First-principles data

We ran transition-state theory on ωB97M-V//r2SCAN+rVV10 on GeCl4 adsorbed on Ge(100)-(2×1):H with one H per dimer atom (cell footprint 1.28 nm², gas pressure set to 10 Pa) (remark: not checked against measurements) and found that its log10 of the equilibrium fractional coverage by the intact molecule, ignoring reactions (250 °C) is -8.0. We ran r2SCAN+rVV10 on r2SCAN geometries on an additional sodium atom in the amorphous In2O3 matrix (in charge state +1, EF = (E_VBM + E_CBM)/2, averaged over the most favourable site per cell) (remark: not checked against measurements; a learned potential made the glass) and found that its solution energy (against bulk Na) is -2.58 eV and its solution energy (against a free Na atom) is -3.71 eV.